Calculated properties

compound & symmetry & functional & computed electronic band gap [eV] \\
\hline
MgBeS2 & Pna21 & r2SCANh & 5.23 \\